Computed values

Task: estimate the rev-vdW-DF2 result for CH2CH2OH adsorbed on Mo(110) precovered with 2.9 (CH3)3CN per nm² (1.75 nm² cell).
Answer: O–H bond length in the adsorbate 0.98 Å